First-principles data

PET-OMat-S (machine-learned potential) run on CrNb₃ZrN₅ (Imm2, orthorhombic) finished: formation energy = -1.0 eV per atom
GGA-PBEsol run on PtFe₈Pd (Cmmm, orthorhombic) finished: formation energy = 0.1 eV per atom
GGA-PBEsol run on CoFe₅MnGe (Pm, monoclinic) finished: formation energy = 0.0 eV per atom
r²SCAN run on Ag₂Pt₅Zr (I4/mmm, tetragonal) finished: formation energy = -0.6 eV per atom